First-principles data

In the lab, AlO(OH) (Pmn21) shows a density of 3.533 g/cm³ (δ). According to r2SCAN+D4, delta-aluminum oxyhydroxide in Pmn2₁, no. 31 has a mass density of 3.56 g/cm3 and an energy relative to competing phases of 24 meV/atom.
When ZnSiO3 (amorphous) is measured, the density is 3.86 g/cm³ (glass). According to r2SCAN+rVV10, monoclinic zinc metasilicate pyroxene has a mass density of 4.32 g/cm3, an energy relative to competing phases of 14 meV/atom and an E_coh of 5.51 eV per atom.
According to r2SCAN, monoclinic cadmium thiocyanate (Cd(SCN)₂) in C2/m, no. 12 has a mass density of 2.73 g/cm3, an energy relative to competing phases of 291 meV/atom and an E_coh of 4.49 eV per atom.
Measurements on LaGaO3 (perovskite, Pnma) find a density of 7.208 g/cm³ (from unit-cell volume). According to r2SCAN, orthorhombic lanthanum gallate (LaGaO₃) in Imma, no. 74 has a mass density of 7.23 g/cm3 and an E_coh of 6.02 eV per atom.
According to r2SCAN, trigonal Mg₆Ta₂CdC in P3̄m1, no. 164 has a mass density of 5.44 g/cm3, an energy relative to competing phases of 94 meV/atom, an E_coh of 3.63 eV per atom and a density of states at the Fermi level of 0.40 per eV per atom.
At the r2SCAN+U+rVV10 level, orthorhombic Ag₂MnCl₄ in Cmmm, no. 65 shows a mass density of 4.24 g/cm3 and an energy relative to competing phases of 16 meV/atom.
According to r2SCAN+rVV10, TlLa2CuTe4 in Cmcm has a mass density of 6.50 g/cm3, an energy relative to competing phases of 41 meV/atom and an E_coh of 4.36 eV per atom.
According to r2SCAN, CrP2 in I4/mcm (no spin) has a mass density of 5.02 g/cm3, an E_coh of 3.52 eV per atom and a density of states at the Fermi level of 0.723 per eV per atom.
At the r2SCAN+rVV10 level, orthorhombic HgPb₅Bi₂ in Pmm2, no. 25 shows a mass density of 11.26 g/cm3, an energy relative to competing phases of 46 meV/atom, an E_coh of 2.60 eV per atom and a density of states at the Fermi level of 0.55 per eV per atom.
According to r2SCAN, rhombohedral PbF₃ in R3̄, no. 148 has a mass density of 6.01 g/cm3, an energy relative to competing phases of 33 meV/atom and an E_coh of 3.64 eV per atom.
In the lab, Ti2GaN (P63/mmc) shows a density of 5.75 g/cm³ (theoretical density from lattice parameters). According to r2SCAN, Ti2GaN in P63/mmc has a mass density of 5.78 g/cm3, an energy relative to competing phases of -48 meV/atom, an E_coh of 5.57 eV per atom and a density of states at the Fermi level of 0.41 per eV per atom.
According to r2SCAN, monoclinic Rb₅Na₇Lu₄F₂₄ in P2₁, no. 4 has a mass density of 4.59 g/cm3, an energy relative to competing phases of 29 meV/atom and an E_coh of 4.78 eV per atom.